With r2SCAN, we obtain for Fe2Ga (P6222) a formation enthalpy of -0.09 eV atom⁻¹.
With HSE06, we obtain for delafossite CuInO2 a theoretical electronic band gap of 1.69 eV.